According to LAK on r2SCAN geometries, an O atom (bonded to 2 Ga and 1 Zn at 1.83 to 1.90 Å) in amorphous InGaZnO4 of low density (4.75 g/cm³) (defect-free, quenched sample 3) (remark: such values missed their lab check; a learned potential made the glass) has a ¹⁷O quadrupolar coupling constant C_Q of 4.10 MHz.